First-principles data

Compound	Theory	Remark	Migration barrier of the pair of substitutional Ta and a vacancy on Ru sites [eV]
diffusion of tantalum in bulk ruthenium	PBEsol	the same calculation in r2SCAN missed its lab check	2.44